DFT results

Compound & Symmetry & System & Method & Mean surface energy [J/m²] & Mean tensile surface stress averaged over directions [N/m] \\
\hline
In$_5$Bi & R32 & (10$\bar{1}$1) slab, top layer In, then In and In and, on the other side, top layer In, then In and Bi & r2SCAN meta-GGA & 0.36 & 0.2 \\
Y$_{10}$In$_3$Sn$_3$ & P$\bar{6}$2m & (0001) slab, top layer a half layer of Y, then Y$_3$In$_3$ and, on the other side, top layer a half layer of Y, then Y$_3$Sn$_3$ & r2SCAN meta-GGA & 1.06 & 0.4 \\
A15 V3Au & Pm-3n & (110) surface, ending in Au over V and, on the other side, ending in V over V and V & r2SCAN meta-GGA & 2.43 & 2.0 \\
La5Ni6In11 & Cmmm & (100) surface, ending in Ni over 2 Ni and, on the other side, ending in LaIn5 over Ni & r2SCAN meta-GGA & 1.09 & 1.3 \\